DFT results

L12 Fe3Pt; EAM (force field); bulk modulus 159 GPa
RbSnBr3 (space group Pm-3m, No. 221); PBE; bulk modulus 20 GPa
WSnS2Te2 (space group Imm2, No. 44); SevenNet-l3i5 (machine-learned potential) (remark: doubtful: it relaxed to a cell whose proportions differ from the given one's by over 8%); bulk modulus 12 GPa
cubic PbTiO3; PBE; bulk modulus 173 GPa; vs experimental value: PbTiO3 (tetragonal perovskite, P4mm): bulk modulus 88 GPa (single crystal, Brillouin light scattering)
HfCrC2 (space group R-3m, No. 166); MACE-MPA-0 (machine-learned potential); bulk modulus 268 GPa
Ca3AsN (space group Pm-3m, No. 221); PBEsol; bulk modulus 65 GPa
CaFCl (space group P4/nmm); LDA; bulk modulus 71 GPa
SrHfCO (space group P3m1, No. 156); MACE-MPA-0 (machine-learned potential); bulk modulus 103 GPa
TiZn2 (space group Fd-3m, No. 227); MACE-MPA-0 (machine-learned potential); bulk modulus 121 GPa
In2Ga4P3As3 (space group P3m1, No. 156); PET-OMat-S (machine-learned potential); bulk modulus 60 GPa
FeSi-type RuSi; PET-OMAD-S (machine-learned potential); bulk modulus 203 GPa
Ge3P4 (space group P6_3/m, No. 176); PBE; bulk modulus 49 GPa